DFT results

Calculations on carbon substituting for oxygen adjacent to silicon substituting for zirconium in m-ZrO2 (charge -2, on the O site with 4 Zr at 2.15 to 2.27 Å, atom: Zr with 6 O at 2.13 to 2.27 Å and 1 C at 2.25 Å, 2.3 Å from the defect) with HSE06 ΔSCF on r2SCAN geometries (remark: such values missed their lab check, which had only other elements) yield an EB(Zr 3d) − EB(Zr 3d, perfect crystal) of -1.33 eV.

With HSE06-D3(BJ)//r2SCAN+rVV10, we obtain for the reaction B2H6 → B2H6* (in which its B-H bond parts) on amorphous Al2O3 surface bearing 7.2 OH groups per nm² (1.11 nm² cell) (remark: r2SCAN+rVV10 missed its lab check on barriers; one patch of a glass that a learned potential made; the slab has a lower form) a TS energy relative to separated reactants of -0.10 eV.